DFT results

## GaN (P63mc) with As on 2.78% of the N sites (1.2×10²¹ cm⁻³), periodic array of neutral dopants, at the undoped r2SCAN lattice, no spin-orbit coupling
LAK on r²SCAN geometries results
remark: not checked against measurements; the valence band edge is ill-defined
dopant-induced energy shift of the lowest-lying state split from the valence-band edge: -0.192 eV
spectral weight of the lowest sublevel of the split valence band edge: 60 %
doping-induced shift of the second-lowest sublevel of the split valence band edge: 0.538 eV
spectral weight carried by the second-lowest component of the split valence band maximum: 35 %

## F-doped cubic SrTiO₃ (Pm-3m) with 2.08% of the O sites substituted (1.0×10²¹ cm⁻³), periodic array of neutral dopants, at the undoped r2SCAN lattice, no spin-orbit coupling
LAK on r²SCAN geometries results
remark: not checked against measurements; forms that distort the whole host were lower
dopant-induced energy shift of the lowest-lying state split from the valence-band edge: -0.228 eV
spectral weight of the lowest sublevel of the split valence band edge: 15 %
doping-induced shift of the second-lowest sublevel of the split valence band edge: -0.055 eV
spectral weight carried by the second-lowest component of the split valence band maximum: 49 %
shift upon doping of the third-lowest split VB-edge level: 0.011 eV
percentage spectral weight of the third-lowest split VBM level: 33 %